Computed values

| formula | system | functional | d_min(P_ads-Cu_surf) [Å] |
|---|---|---|---|
| PH3 adsorbed on bare Cu(100) | coverage 0.99 per nm², intact | rev-vdW-DF2 | 2.25 |